Mg2Zn22S23 (space group Pm, #6) by r2SCAN meta-GGA => density 3.96 g/cm³, energy above competing phases 43 meV/atom, cohesive energy 3.18 eV/atom
LiHgBO3 (space group P3, #143) by r2SCAN meta-GGA => volume 11.4 Å³/atom
MgSb6 (space group P-31m, #162) by r2SCAN+rVV10 => volume 34.9 Å³/atom
Bi11MnO11(SO3)6F (space group P1, #1), (110) face by r2SCAN meta-GGA (remark: perhaps lowered by a distortion) => surface energy 0.40 J/m2
La2Th (space group P6/mmm), (10-11) surface by r2SCAN+rVV10 => surface energy 1.04 J/m2
CeSmN2 (space group I41/amd, #141) by r2SCAN meta-GGA => volume 16.2 Å³/atom
Sb(BF4)F4 (space group Cmcm, #63), (100) face by r2SCAN+rVV10 => surface energy 0.12 J/m2
Ba4InO (space group Cmcm, #63), (001) face by r2SCAN+rVV10 (remark: perhaps lowered by a distortion) => surface energy 0.48 J/m2
ordered Ta7Te5.5Se7.5 (space group R3, #146) by r2SCAN meta-GGA => shear modulus 37 GPa, Young's modulus 90 GPa
Ba4Al6O13 (space group I-43m, #217) by HSE06 hybrid DFT => calculated least direct gap 4.62 eV
CaCdBe2F8 (space group I-4m2) by r2SCAN meta-GGA => net moment 0.00 μB/atom
SrIn2SiSeS5 (space group P31, #144) by HSE06+D3 => net moment 0.00 μB/atom